Calculated properties

At the r2SCAN level, Ba<sub>2</sub>CrO<sub>6</sub>Ru (P-6m2) shows an E<sub>f</sub> of -2.41 eV atom⁻¹.